1. amorphous In-Zn oxide (In:Zn = 1:5), Zn atom (neighbours O at 1.89, 1.92 and 2.07 Å; H at 1.71 Å; nearest metal Zn at 2.69 Å; 1.71 Å from the defect) at interstitial H (charge 0; as H on metal; nearest metals Zn at 1.7 Å, Zn at 1.8 Å, Zn at 2.1 Å, Zn at 3.0 Å and Zn at 3.1 Å): r2SCAN meta-GGA (remark: a learned potential made the glass; the structure isn't a minimum in HSE06; this form is never the stable one in HSE06) atomic s spin population ρs in the PAW sphere 0.001 electrons, p contribution to the atom's net spin in its projector augmented-wave (PAW) sphere 0.020 electrons, spin-up minus spin-down d occupation in the atom's PAW sphere 0.032 electrons
2. glassy Ga₂O₃, Ga atom (neighbours O at 1.91, 1.91, 1.91 and 1.92 Å; nearest metal Ga at 2.90 Å; 1.66 Å from the defect) at an O vacancy (charge +1; the missing O was bonded to 3 Ga; nearest metals Ga at 1.7 Å, Ga at 2.0 Å, Ga at 2.3 Å, Ga at 3.3 Å and Ga at 3.3 Å): LAK on r²SCAN geometries (remark: a learned potential made the glass; this form is never the stable one in HSE06) atomic s spin population ρs in the PAW sphere 0.033 electrons, p contribution to the atom's net spin in its projector augmented-wave (PAW) sphere 0.043 electrons, spin-up minus spin-down d occupation in the atom's PAW sphere 0.017 electrons
3. reduced-density amorphous InGaZnO₄ (ρ = 5.53 g cm⁻³), In atom (neighbours O at 2.05, 2.07, 2.11 and 2.12 Å; nearest metal Zn at 3.09 Å; 2.28 Å from the defect) at an O vacancy (charge +1; the missing O was bonded to 1 In, 1 Ga and 2 Zn; nearest metals Ga at 1.8 Å, Zn at 2.0 Å, In at 2.3 Å, Zn at 2.6 Å and Ga at 3.5 Å): HSE06 on r²SCAN geometries (remark: a learned potential made the glass; this form is never the stable one in HSE06) atomic s spin population ρs in the PAW sphere 0.016 electrons, p contribution to the atom's net spin in its projector augmented-wave (PAW) sphere 0.007 electrons, spin-up minus spin-down d occupation in the atom's PAW sphere 0.005 electrons
4. a-In–Ga–Zn–O with cation ratio In:Ga:Zn = 2:1:1, In atom (neighbours O at 2.06, 2.09, 2.13, 2.23 and 2.26 Å; nearest metal Ga at 3.04 Å; 2.41 Å from the defect) at an O vacancy (charge +1; the missing O was bonded to 3 In and 1 Zn; nearest metals In at 1.9 Å, Zn at 2.2 Å, In at 2.3 Å, In at 2.4 Å and Ga at 3.3 Å): HSE06 on r²SCAN geometries (remark: a learned potential made the glass; this form is never the stable one in HSE06) atomic s spin population ρs in the PAW sphere 0.021 electrons, p contribution to the atom's net spin in its projector augmented-wave (PAW) sphere 0.018 electrons, spin-up minus spin-down d occupation in the atom's PAW sphere 0.011 electrons
5. amorphous In-Zn-O with In:Zn = 2:1, H atom (neighbours Zn at 1.80 Å (which has 4 O), In at 2.29 Å (5 O), In at 2.41 Å (4 O); nearest O at 2.33 and 2.47 Å) with the most spin in its sphere at an O vacancy holding two H (charge +1; as two H on metals; the missing O was bonded to 3 In and 1 Zn; nearest metals In at 2.2 Å, In at 2.2 Å, In at 2.5 Å, Zn at 2.6 Å and In at 3.3 Å): LAK on r²SCAN geometries (remark: a learned potential made the glass; the structure isn't a minimum in HSE06; this form is never the stable one in HSE06) atomic s spin population ρs in the PAW sphere 0.200 electrons
6. a-In–Ga–Zn–O with cation ratio In:Ga:Zn = 1:1:4, In atom (neighbours O at 2.07, 2.08, 2.10, 2.15 and 2.19 Å; nearest metal Ga at 2.86 Å; 2.41 Å from the defect) at an O vacancy (charge +1; the missing O was bonded to 1 In and 3 Zn; nearest metals Zn at 1.7 Å, Zn at 1.7 Å, Zn at 1.9 Å, In at 2.4 Å and Ga at 3.6 Å): r2SCAN meta-GGA (remark: a learned potential made the glass; this form is never the stable one in HSE06) atomic s spin population ρs in the PAW sphere -0.002 electrons, p contribution to the atom's net spin in its projector augmented-wave (PAW) sphere -0.002 electrons, spin-up minus spin-down d occupation in the atom's PAW sphere 0.002 electrons
7. a-In–Ga–Zn–O with cation ratio In:Ga:Zn = 1:2:1, Ga atom (neighbours O at 1.80, 1.86 and 1.88 Å; H at 1.61 Å; nearest metal In at 3.02 Å; 1.61 Å from the defect) at an O vacancy holding one H (charge 0; as H on metal; the missing O was bonded to 1 In and 2 Ga; nearest metals Ga at 1.9 Å, In at 2.6 Å, Ga at 2.7 Å, In at 3.0 Å and In at 3.6 Å): r2SCAN meta-GGA (remark: a learned potential made the glass; this form is never the stable one in HSE06) atomic s spin population ρs in the PAW sphere 0.012 electrons, p contribution to the atom's net spin in its projector augmented-wave (PAW) sphere 0.015 electrons, spin-up minus spin-down d occupation in the atom's PAW sphere 0.002 electrons
8. amorphous Ga-Zn-O with Ga:Zn = 1:1, Ga atom (neighbours O at 1.82, 1.88 and 1.89 Å; nearest metal Zn at 3.16 Å; 1.81 Å from the defect) with the most spin in its sphere at an O vacancy (charge +1; the missing O was bonded to 2 Ga and 1 Zn; nearest metals Ga at 1.8 Å, Zn at 2.1 Å, Ga at 2.6 Å, Zn at 3.2 Å and Ga at 3.5 Å): LAK on r²SCAN geometries (remark: a learned potential made the glass; this form is never the stable one in HSE06) atomic s spin population ρs in the PAW sphere 0.119 electrons, p contribution to the atom's net spin in its projector augmented-wave (PAW) sphere 0.112 electrons, spin-up minus spin-down d occupation in the atom's PAW sphere 0.003 electrons
9. amorphous Ga-Zn-O with Ga:Zn = 1:2, H atom (neighbours Zn at 1.62 Å (which has 4 O), Zn at 1.69 Å (3 O); nearest O at 2.20 and 2.65 Å) at interstitial H (charge 0; as H on metal; nearest metals Zn at 1.6 Å, Zn at 1.7 Å, Ga at 2.6 Å, Zn at 2.7 Å and Zn at 2.9 Å): LAK on r²SCAN geometries (remark: a learned potential made the glass; the structure isn't a minimum in HSE06; this form is never the stable one in HSE06) atomic s spin population ρs in the PAW sphere 0.071 electrons
10. amorphous In-Ga-Zn oxide (In:Ga:Zn = 1:4:1), O atom (neighbours Ga at 1.93 Å (which has 5 O), Ga at 1.97 Å (4 O), Ga at 1.97 Å (5 O), Zn at 2.09 Å (4 O); 3.61 Å from the defect) at an O vacancy holding one H (charge 0; as H on metal; the missing O was bonded to 1 In, 2 Ga and 1 Zn; nearest metals Ga at 1.8 Å, Zn at 2.1 Å, In at 2.3 Å, Ga at 2.5 Å and Ga at 3.5 Å): r2SCAN meta-GGA (remark: a learned potential made the glass; it may ionize in a larger cell; this form is never the stable one in HSE06) atomic s spin population ρs in the PAW sphere 0.010 electrons, p contribution to the atom's net spin in its projector augmented-wave (PAW) sphere 0.043 electrons
11. amorphous In-Zn-O with In:Zn = 1:2, In atom (neighbours O at 2.12, 2.12, 2.18 and 2.30 Å; nearest metal Zn at 3.00 Å; 2.17 Å from the defect) with the most spin in its sphere at an O vacancy (charge +1; the missing O was bonded to 1 In and 3 Zn; nearest metals In at 2.2 Å, Zn at 2.4 Å, Zn at 2.5 Å, Zn at 2.6 Å and Zn at 3.3 Å): r2SCAN meta-GGA (remark: a learned potential made the glass; the structure isn't a minimum in HSE06; it may ionize in a larger cell; this form is never the stable one in HSE06) atomic s spin population ρs in the PAW sphere 0.116 electrons, p contribution to the atom's net spin in its projector augmented-wave (PAW) sphere 0.078 electrons, spin-up minus spin-down d occupation in the atom's PAW sphere 0.003 electrons
12. amorphous In-Ga-O with In:Ga = 1:1, In atom (neighbours O at 2.08, 2.09, 2.21, 2.22, 2.23 and 2.34 Å; nearest metal In at 3.14 Å; 4.95 Å from the defect) at an O vacancy (charge +1; the missing O was bonded to 3 Ga; nearest metals Ga at 1.9 Å, Ga at 2.1 Å, Ga at 2.3 Å, Ga at 3.3 Å and In at 3.4 Å): HSE06 on r²SCAN geometries (remark: a learned potential made the glass; the structure isn't a minimum in HSE06; it may ionize in a larger cell; this form is never the stable one in HSE06) atomic s spin population ρs in the PAW sphere 0.004 electrons, p contribution to the atom's net spin in its projector augmented-wave (PAW) sphere 0.003 electrons, spin-up minus spin-down d occupation in the atom's PAW sphere 0.001 electrons
13. a-In–Ga–Zn–O with cation ratio In:Ga:Zn = 5:1:3, H atom (neighbours Zn at 1.74 Å (which has 5 O); nearest O at 2.42 and 2.48 Å) with the most spin in its sphere at interstitial H (charge 0; as H on metal; nearest metals Zn at 1.7 Å, In at 2.7 Å, In at 2.9 Å, Zn at 2.9 Å and In at 3.5 Å): r2SCAN meta-GGA (remark: a learned potential made the glass; the structure isn't a minimum in HSE06; this form is never the stable one in HSE06) atomic s spin population ρs in the PAW sphere 0.260 electrons
14. amorphous In-Ga-Zn oxide (In:Ga:Zn = 4:1:1), O atom (neighbours Ga at 1.82 Å (which has 3 O), In at 2.15 Å (5 O), In at 2.24 Å (6 O), In at 2.37 Å (6 O); 4.18 Å from the defect) at an O vacancy holding one H (charge 0; as H on metal; the missing O was bonded to 3 In and 1 Ga; nearest metals In at 2.1 Å, In at 2.4 Å, Ga at 2.6 Å, In at 3.0 Å and In at 3.0 Å): LAK on r²SCAN geometries (remark: a learned potential made the glass; this form is never the stable one in HSE06) atomic s spin population ρs in the PAW sphere 0.004 electrons, p contribution to the atom's net spin in its projector augmented-wave (PAW) sphere 0.055 electrons
15. amorphous In-Ga-O with In:Ga = 1:5, O atom (neighbours Ga at 1.88 Å (which has 4 O), Ga at 1.95 Å (4 O), In at 2.29 Å (7 O), In at 2.58 Å (5 O); 3.02 Å from the defect) at an O vacancy holding one H (charge 0; as H on metal; the missing O was bonded to 1 In and 2 Ga; nearest metals Ga at 1.9 Å, In at 2.1 Å, Ga at 2.1 Å, Ga at 3.1 Å and Ga at 3.6 Å): r2SCAN meta-GGA (remark: a learned potential made the glass; this form is never the stable one in HSE06) atomic s spin population ρs in the PAW sphere 0.012 electrons, p contribution to the atom's net spin in its projector augmented-wave (PAW) sphere 0.086 electrons
16. amorphous In-Ga-Zn oxide (In:Ga:Zn = 4:2:3), O atom (neighbours Zn at 1.90 Å (which has 4 O), In at 2.12 Å (5 O), In at 2.15 Å (5 O); 2.33 Å from the defect) at interstitial H (charge 0; as H on metal; nearest metals Zn at 1.7 Å, In at 2.4 Å, Zn at 3.0 Å, In at 3.2 Å and Zn at 3.2 Å): LAK on r²SCAN geometries (remark: a learned potential made the glass; the structure isn't a minimum in HSE06; this form is never the stable one in HSE06) atomic s spin population ρs in the PAW sphere 0.007 electrons, p contribution to the atom's net spin in its projector augmented-wave (PAW) sphere 0.147 electrons